DFT results

Calculations on rhombohedral IrPdCu5Te7 [R3m] with r2SCAN+rVV10 yield a volume of 20.5 Å³ per atom.